DFT results

Within r²SCAN+rVV10, the reaction O-AlH2(NEtMe2)* + H2O → O-AlH(OH)(NEtMe2)* + H2 (co-reactant's ligand exchange; following O-H* + AlH3(NEtMe2) → O-AlH2(NEtMe2)* + H2; the grafted Al is bonded to one O and one OH of the surface) on hydroxyl-terminated α-Al₂O₃(0001), 15.3 bridging OH per nm² (1.37 nm² cell) (remark: other bonds change too) is found to have a d_Al-O (new bond, final state) of 1.85 Å and a d_H-O (new bond, final state) of 0.98 Å.